SrCo2(PO4)2 (space group P-1), (001) surface, ending in O over Co, from the bulk band edges | HSE06 | E_vac − E_CBM 3.62 eV
UNiSr2O6 (001) surface (space group P21/c, monoclinic), terminated by 2 O over NiU, from the bulk band edges | r2SCAN+U | E_vac − E_CBM 2.43 eV
Cu2MgSiS4 (space group Pmn21), (010) surface, ending in 2 S over 2 Cu, from the bulk band edges | r2SCAN | E_vac − E_CBM 3.03 eV
La2Zr2O7 (lanthanum zirconate) (space group C2/m, monoclinic), (110) surface plane, terminated by O over O and La, from the bulk band edges | HSE06 | E_vac − E_CBM 1.76 eV
YSc3B4O12 (11-2) surface (space group P-1, triclinic), terminated by 4 O over YSc3B4O4, from the bulk band edges | r2SCAN | E_vac − E_CBM 2.55 eV
Sc2Ba2O5 (100) surface (space group Pbam, orthorhombic), terminated by O over BaSc and O, from the bulk band edges | r2SCAN | E_vac − E_CBM 1.04 eV
CsSbF4 (space group Pbam), (201) surface, ending in half a plane of F over F, from the bulk band edges | HSE06 | E_vac − E_CBM 1.54 eV
BiCu3S3 (space group P212121), (010) surface, ending in CuS over Cu, from the bulk band edges | r2SCAN | E_vac − E_CBM 4.24 eV